Simulation summary

1. (101)-oriented α-cristobalite SiO2 with 4.9 single surface silanol groups per square nanometer, etch step (*O)3Si(OH) + H3PO4(g) → (*O)2Si(OH)(OPO(OH)2) + *OH (H3PO4 breaking the Si-O back bond), 1.63 nm² surface cell: r²SCAN+rVV10 (remark: charges from the smooth valence density) net Bader charge on the Si atom involved in the reaction at the transition state 3.23 e, net Bader charge on the H atom involved in the reaction at the transition state 0.67 e